Calculated properties

crystal & space group & system & theory & remark & Im(ñ) at 589 nm \\
\hline
Li4CdN2 & C2/m & +2.4% biaxial strain in the (0001) plane, other dimensions held & r²SCAN+D4 & doubtful & 0.211 \\